Simulation summary

Compound	Symmetry	System	Theory	Remark	Result
MnAuO3	P21/m	(100) surface, 13.3 Å film	r²SCAN+rVV10	not the ground state	total magnetic moment per atom 0.7 Bohr magnetons per atom
Sc1 Te2	#12	-	r²SCAN	-	density of electronic states g(E) within roughly 0.4 eV on either side of the Fermi level 0.335 states/eV per atom
ordered InCl0.25I0.75	#65	Zn at the In position (next to 1 Cl and 5 I), sublattice concentration 1/16	HSE	doubtful: a label or description may not fit the structure that was computed	average distance from the dopant site to its 6 nearest neighbors 3.366 Å
Nb3 Ru1 Ta2	#65	-	optB88-vdW	-	density of electronic states g(E) within roughly 0.4 eV on either side of the Fermi level 0.770 states/eV per atom
S1 Sb3 Sc5	#193	In at the Sc position (8-fold site), with 3.33% indium	GGA-PBEsol	-	density of electronic states g(E) within roughly 0.4 eV on either side of the Fermi level 0.683 states/eV per atom
Ag5 Cu4	#157	-	r²SCAN+D3(BJ)	-	E_f 0.1 eV per atom
HfFe4Ge2	P42/mnm	-	GGA-PBEsol	-	total magnetic moment per atom 0.5 Bohr magnetons per atom
Sc1 Se4 Te1	#12	free-standing 2D crystal, number of layers: 2	mBEEF	-	WF 6.2 eV
RhNi4	I4/m	-	r²SCAN+rVV10	doubtful: it includes the strain energy of another functional's geometry	E_f 0.0 eV per atom
Ga2 Sr2 Zn1	#12	(010) face, 7.1 Å slab	HSE	-	WF 3.3 eV
PtMn	P4/mmm	Ir substituting for Pt, 1 in 16	r²SCAN	doubtful: the run may have ended in a false, metastable or unconverged electronic or spin state	density of electronic states g(E) within roughly 0.4 eV on either side of the Fermi level 0.385 states/eV per atom; highest spin moment of any atom 4.105 μB
Ba1 Hf1 Se3	#63	-	MACE-MPA-0 (machine-learned potential)	-	E_f -1.6 eV per atom